First-principles data

compound; symmetry; system; method; result
MgNb2S4; Pnnm; (130) surface, outermost layer S, subsurface S and 2 Nb, from the bulk band edges; DFT-r2SCAN; electron affinity χ 4.02 eV
Ca5Ge3O11; P-1; F at the O position (FO), site 2i at 0.29 0.99 0.1; DFT-HSE06; "E(-/+) - E_VBM 3.83 eV; E_CBM - E(-/+) 1.36 eV"